Simulation summary

formula; symmetry; case; theory; result
V2Ir; Fd-3m; on the lattice of Cr2Ir; DFT (PBEsol); "mean distance to the nearest neighbour 2.469 Å; mean distance from the V site to its 6 nearest neighbours 2.335 Å"
Rb4In4As3P; P1; on the lattice of K4In4As3P; HSE06 hybrid DFT; "mean distance to the nearest neighbour 2.881 Å; mean distance from the Rb site to its 4 nearest neighbours 3.361 Å"
W2VSnS8; Imm2; -2.25% biaxial strain in the (010) plane, other dimensions held; r²SCAN+D3(BJ); "mean distance to the nearest neighbour 2.401 Å; shortest distance from S to its first shell of neighbours 2.359 Å; longest distance from S to its first shell of neighbours 2.509 Å"
CaCu2Ga; R-3m; on the lattice of CaCu2Al; r2SCAN meta-GGA; "mean distance to the nearest neighbour 2.563 Å; mean distance from the Ga site to its 6 nearest neighbours 2.465 Å"
HgB2C8N8; P-3m1; on the lattice of ZnB2C8N8; rev-vdW-DF2; "mean distance to the nearest neighbour 1.265 Å; mean distance from the Hg site to its 6 nearest neighbours 2.347 Å"
RbLiZnTe2; I-4m2; on the lattice of KLiZnTe2; DFT (PBEsol); "mean distance to the nearest neighbour 2.896 Å; mean distance from the Rb site to its 8 nearest neighbours 3.705 Å"
wolframite-type GaTaO4; -; +3% biaxial strain in the (001) plane, other dimensions held; HSE06 hybrid DFT; "mean distance to the nearest neighbour 1.950 Å; shortest distance from Ga to its first shell of neighbours 1.991 Å; longest distance from Ga to its first shell of neighbours 2.130 Å"
CH7N7O4; Pc; +1.5% biaxial strain in the (001) plane, other dimensions held; HSE06+D3; "mean distance to the nearest neighbour 1.115 Å; shortest distance from N to its first shell of neighbours 1.007 Å; longest distance from N to its first shell of neighbours 1.362 Å"
CdO; P3_221; on the lattice of HgO; rev-vdW-DF2; "mean distance to the nearest neighbour 2.316 Å; mean distance from the Cd site to its 2 nearest neighbours 2.316 Å"
CdHg3STe3; Amm2; +2% biaxial strain in the (001) plane, other dimensions held; r2SCAN meta-GGA; "mean distance to the nearest neighbour 2.747 Å; shortest distance from S to its first shell of neighbours 2.663 Å; longest distance from S to its first shell of neighbours 2.684 Å"
ScAl3N4; R3m; -2.25% biaxial strain in the (11-20) plane, other dimensions held; HSE06 hybrid DFT; "mean distance to the nearest neighbour 1.878 Å; shortest distance from Sc to its first shell of neighbours 1.981 Å; longest distance from Sc to its first shell of neighbours 2.096 Å"
Mn3P; Cmcm; -2.4% uniaxial strain along [010], other dimensions held; DFT (PBEsol); "mean distance to the nearest neighbour 2.225 Å; shortest distance from Mn to its first shell of neighbours 2.166 Å; longest distance from Mn to its first shell of neighbours 2.649 Å"